[PBEsol] polar orthorhombic (Pca21) HfO2 with Y on 3.12% of the cation sites, Gd on 3.12% of the cation sites and compensating vacancies on 1.56% of the O sites, stress-free, one quasi-random Hf30YGdO63 cell, single domain, axis 1 the long one and 3 along the polarization as counted from fluorite (remark: not checked against measurements): elastic tensor component C11 = 369 GPa, elastic tensor component C22 = 378 GPa, elastic tensor component C33 = 373 GPa, elastic tensor component C23 = 126 GPa, elastic tensor component C13 = 116 GPa, elastic tensor component C12 = 147 GPa